Calculated properties

Compound, Space group, Functional, Calculated band-gap energy [eV]
NbTaSrBa₃Se₉, P3m1, PBEsol, 0.0